Simulation summary

compound	space group	system	functional	remark	result
GdInAl2	#123	-	optB88-vdW+U	-	electronic density of states near the Fermi level (within about 0.4 eV) 0.369 states/eV per atom; spin polarization around the Fermi energy -7.21 %; maximum local spin moment 6.912 μB
LaNiSnSi	#63	-	DFT (PBEsol)	-	atomic volume 20.2 Å3/atom
ZnRuPt3	#10	m/n superlattice, m = 1, n = 1	MS1	-	electronic density of states near the Fermi level (within about 0.4 eV) 0.996 states/eV per atom
LaYCo2Bi4	#129	m/n superlattice, m = 2, n = 2	DFT (PBEsol)	-	atomic volume 24.1 Å3/atom
BaSr2TeS2	#9	-	MACE-MPA-0+D3(BJ) (machine-learned potential)	-	ΔHf -2.05 eV per atom
Sc2Pt2Pd2ZnCd	P-4m2	1 + 1 superlattice	DFT (PBEsol)	-	electronic density of states near the Fermi level (within about 0.4 eV) 0.397 states/eV per atom
CuAgIn2Te4	#6	m/n superlattice, m = 1, n = 1	SOGGA	doubtful: it includes the strain energy of another functional's geometry	ΔHf -0.12 eV per atom
Mg2TaPd3	#123	-	DFT (PBEsol)	-	ΔHf -0.55 eV per atom